Task: estimate the DD-PBE0 on HSE06 geometries result for the complex formed by F at an interstitial site and Mn at the Ga position (F_i–Mn_Ga) in gallium nitride (charge +2, spin 1/2, about Cs symmetry, nucleus: Ga with 4 N at 1.93 to 2.04 Å, 3.24 Å from the atom with the most spin, mean of 2 alike) (remark: may be spin-contaminated; the isotropic part lacks core polarization).
Answer: isotropic ⁶⁹Ga hyperfine coupling a 41.3 MHz and axial ⁶⁹Ga hyperfine coupling b (A∥ = a + 2b) 1.80 MHz